the (001) BaTiN2 surface (P4/nmm) was studied in r2SCAN, where its E$_{ad}$ (intact H$_2$, r2SCAN) equals -0.09 eV.
Within r2SCAN, the (001) surface plane of TlCu$_6$Pd$_{25}$S$_{14}$ (#8) is found to have an E$_{ad}$ (intact H$_2$, r2SCAN) of -0.58 eV.
Within r2SCAN, the (20$\bar{1}$) surface plane of Cu$_2$ZrSe$_3$ (#12) is found to have an E$_{ad}$ (intact H$_2$, r2SCAN) of -0.11 eV.
The (112) surface of HoGa2 (Imma) was studied in r2SCAN, where its E$_{ad}$ (intact H$_2$, r2SCAN) equals -0.26 eV.
The (100) surface plane of NaCl-type AgF was studied in r2SCAN, where its E$_{ad}$ (intact H$_2$, r2SCAN) equals -0.09 eV.
The (110) surface plane of half-Heusler ZrPtSn was studied in r2SCAN, where its E$_{ad}$ (intact H$_2$, r2SCAN) equals -0.59 eV.
The (112) surface plane of TiPt$_2$Zn (#139) was studied in r2SCAN, where its E$_{ad}$ (intact H$_2$, r2SCAN) equals -0.31 eV.